First-principles data

HSE06 predicts that IrCo2(11-20) (P-6m2) (film 7.8 angstroms in thickness) (remark: not the ground state; doubtful: the run may have ended in a false, metastable or unconverged electronic or spin state) has a degree of spin polarisation around EF of -27.26 % and a largest atomic spin magnetic moment of 2.363 μ_B.

PBEsol predicts that In substituting for Zn in CdZnTe2 (R3m) (1 in 7) (remark: doubtful) has a substitutional energy of 0.71 eV.

When undoped GaN (P63mc) is measured, the band gap is 3.36 eV (bulk). r²SCAN+rVV10 gives a Rh atom occupying a Ga lattice site in wurtzite GaN (sublattice concentration 1/18) a computed largest Eg near the Fermi energy of 0.555 eV and a computed energy of the lowest unoccupied state relative to the highest occupied state of 0.000 eV.

HSE06 predicts that Mg3La4Y (P4/mmm) has an electronic density of states near the Fermi level (within about 0.4 eV) of 0.970 states/eV per atom.

HSE06 gives an Ag atom occupying a Mg lattice site (site 3 of 3) in ordered Mg0.625Zn0.375O (P2/m) (sublattice concentration 1/10) a substitutional energy of 6.97 eV.

rev-vdW-DF2 gives ZrCrGe (P31m) an electronic density of states near the Fermi level (within about 0.4 eV) of 0.667 states/eV per atom, a degree of spin polarisation around EF of 2.67 % and a largest atomic spin magnetic moment of 1.966 μ_B.

HSE06 gives a neutral Sr antisite on the Al site (site 1 of 3) in SrZn2Al6 (P4/mmm) (36-atom cell, μi = μi(pure element)) (remark: doubtful: it includes the strain energy of another functional's geometry) a formation energy E_f of 1.25 eV.

HSE06 gives ZrTa3Ga2(110) (Fmm2) (film 4.5 angstroms in thickness) an electron work function of 3.99 eV.